First-principles data

TiSi$_3$O$_8$ (P3m1, No. 156), +4.5% biaxial (10$\bar{1}$0) strain at constant perpendicular cell length / optB88-vdW / orientationally averaged effective hole mass (harmonic average): 1.507 mₑ